Bi3Au (space group P4/mmm), at a pressure of 2 GPa | GGA-PBEsol | average volume per atom: 29.1 A^3/atom
Bi5SbAs6 (space group Cm) | GGA-PBEsol | calculated energy gap: 0.00 eV
FeMgLiF6 (space group P-31c) | r²SCAN | magnetic moment per atom: 0.56 μB/atom
Zn6S5Se (space group P-4m2) | PET-OMAD-S+D3(BJ) (machine-learned potential) | formation enthalpy: -0.82 eV per atom
InGa4N5 (space group I-4) | MACE-MPA-0 (machine-learned potential) | formation enthalpy: -0.40 eV per atom
RbZnF3 (space group Pm-3m), on the lattice of RbCdF3 | LDA+U (remark: without LO-TO splitting) | highest phonon wavenumber at q = 0 (without LO–TO splitting): 234 1/cm
PdSe2 (space group Pa-3), started as pyrite | LDA | average DOS within approximately ±0.4 eV of the Fermi level: 0.556 states/eV per atom | energy relative to the Pbca phase: -0.060 meV atom⁻¹
TaNbS8 (space group P422), +3.6% shear strain between [100] and [001] | vdW-DF-cx | average DOS within approximately ±0.2 eV of the Fermi level: 0.255 states/eV per atom
BiPbSbTe4 (space group I-4m2) | revPBE (remark: doubtful: it includes the strain energy of another functional's geometry) | formation enthalpy: -0.12 eV per atom
NiMn (space group P4/mmm) | revPBE | calculated energy gap: 0.00 eV; vs lab value: NiMn (L1_0, P4/mmm): band gap = 0 eV (a metal, no gap)
AlAuZnO4 (space group R3m), at a pressure of 4 GPa | GGA-PBEsol | average volume per atom: 11.1 A^3/atom
Ge2SiC (space group Pmm2) | GGA-PBEsol | a-axis length: 3.535 Å | unit-cell parameter b: 3.606 Å | length of lattice vector c: 15.60 Å | density ρ: 4.644 g/cm³ | mean distance to the closest neighbouring atom: 2.157 Å | shortest Si–neighbor distance in the first coordination shell: 2.304 Å